Calculated properties

At the DFT-r2SCAN level, substitutional C on Si sites at the (011) twin boundary in C54 TiSi2 (0.88 solutes/nm², a < b < c setting) shows a shortest C-Si distance of 1.92 Å, a shortest C-Ti distance of 2.40 Å, a Bader charge of the C solute of -1.86 e and an expansion normal to the boundary, relative to the clean one of -0.05 Å.